Simulation summary

r²SCAN gives GaAu<sub>2</sub>Sr<sub>2</sub> (C2/c, monoclinic) an interband ε2 (3 eV) of 4.6 and an interband ε2 (5 eV) of 4.9.

r²SCAN predicts that MoZrSb<sub>4</sub> (Cm, monoclinic) has a mean Bader charge (Zr) of 1.42 e, a mean Bader charge (Mo) of 0.37 e and a mean Bader charge (Sb) of -0.45 e.

r2SCAN+rVV10 predicts that Ba<sub>4</sub>Sb<sub>2</sub>O (P2<sub>1</sub>/m, monoclinic) has a gap slope with pressure of -21.1 meV/GPa, a calculated gap slope with log volume of 0.46 eV and a hydrostatic bulk modulus of 21.7 GPa.

r²SCAN gives Mg2Cu2Zn (C2/c) a states at the Fermi level of 0.29 per eV per atom.

HSE06 predicts that MnCdPoO<sub>6</sub> (P-31c, trigonal) has a calculated band gap of 2.54 eV.

r2SCAN+rVV10 predicts that MgLa<sub>2</sub>N (R3m, rhombohedral) has a plasma frequency of 2.64 eV, a rms Fermi velocity of 4.41 ×10⁵ m/s, a resistivity times mean free path of 34.8 ×10⁻¹⁶ Ω m², a lowest plasma frequency of 1.64 eV, a highest plasma frequency of 3.01 eV and a resistivity times mean free path along best axis of 28.0 ×10⁻¹⁶ Ω m².

r2SCAN+rVV10 gives PdMnTe<sub>4</sub> (C2/m, monoclinic) a states at the Fermi level of 0.39 per eV per atom.

r2SCAN+U gives FeBa<sub>2</sub>O<sub>4</sub> (I4/mmm, tetragonal) an elastic constant (C11) of 167 GPa, an elastic constant (C12) of 78.5 GPa, an elastic constant (C13) of 65.7 GPa, an elastic constant (C33) of 168 GPa, an elastic constant (C44) of 37.4 GPa and an elastic constant (C66) of 81.3 GPa.